formula; space group; method; theoretical E_g [eV]; experimental value
tetragonal potassium zirconium nitride (KZr2N3); No. 139; HSE06; 2.2; -
rhombohedral Sr7O(AsO4)4; No. 166; HSE06; 5.0; -
orthorhombic K4WTcSb2F24; No. 47; HSE06; 1.3; -
chalcopyrite-type zinc tin phosphide; -; DD-RSH-CAM with spin-orbit coupling; 1.7; band gap = 1.45 eV (298 K)
trigonal SrTe2O7; No. 144; HSE06; 1.8; -
monoclinic zinc aluminum vanadium nitride (Zn2AlVN4); No. 7; HSE06; 3.5; -
NaBeN; Cmce; r2SCANh; 2.4; -
orthorhombic calcium gadolinium lutetium oxide (CaGdLuO4); No. 62; r2SCAN; 3.4; -
trigonal zinc gallium aluminum sulfide (Zn4GaAl5S12); No. 156; HSE06; 0.0; -
monoclinic Cs2Cu2TiSnO6; No. 13; HSE06; 2.5; -
triclinic Zn8Ga4NbSb3N16; No. 1; HSEsol; 2.5; -
K2MgB4N4H20; I41/a; HSE06; 6.3; -
hexagonal thallium(I) sulfide; No. 194; HSE06; 0.1; Tl2S (R-3): band gap = 1.2 eV
SiC; P-3m1; DD-r2SCANH; 2.8; "SiC (6H): band gap = 3.03 eV (indirect; same value listed for 0 K and room temperature)"
tetragonal sodium thallium fluoride (NaTlF4); No. 123; r2SCAN+rVV10; 2.7; -
tetragonal Ag8Cu8Al15ReS32; No. 81; r2SCANh; 1.2; -
Zr3O3N2; P-1; r2SCAN; 2.9; -
cubic Mg-Nb-Rh-Zn compound MgNbRhZn; No. 216; HSE06; 1.0; -
cubic potassium bismuth telluride (KBiTe2); No. 227; HSE06; 1.8; -
BeSiAs2; Pmc21; an optimally tuned hybrid with spin-orbit coupling; 1.3; -
monoclinic mercury chromium oxide (HgCr2O7); No. 4; r2SCAN+U; 2.3; -
rhombohedral potassium barium copper telluride (KBa3CuTe4); No. 160; HSE06; 1.7; -
RaBaCuScO3Te; P4/nmm; HSE06; 2.1; -
tetragonal rhodium titanium germanide (Rh2TiGe); No. 139; r2SCAN; 0.0; -
rhombohedral CuIn31P31At; No. 160; HSE06; 1.2; -
MgSi2O5; Pbcn; HSE06; 6.9; -
Rb2Sn2O3; R-3m; HSE06; 1.8; -
aluminum nitride; -; DD-r2SCANH; 6.7; band gap = 6.2 eV (wurtzite, 300 K, direct)
Ag16PdTa15O47F; P1; r2SCANh; 2.1; -
cubic Mg-Ir-Al compound MgIr2Al; No. 225; r2SCAN; 0.0; -
LiAcMo6Se6S2; P1; DD-RSH-CAM with spin-orbit coupling; 1.5; -
monoclinic ScHfTaNbC4; No. 10; r2SCAN; 0.0; -